BaS3 in #41, (100) surface plane, film thickness 3.4 Å by DFT-HSE06 => ionization potential 4.69 eV